Simulation summary

We ran GGA-PBEsol on PdPtZr2 (Cmmm) and found that its bulk modulus is 151 GPa. When Hf8CuRuRh2 (I4/mmm) is calculated with PET-MAD-S 1.6 (machine-learned potential), the bulk modulus is 130 GPa. When CoH6La (R-3m) is calculated with LDA, the bulk modulus is 82 GPa. When AsCuSbSn (R3m) is calculated with GGA-PBEsol, the bulk modulus is 55 GPa.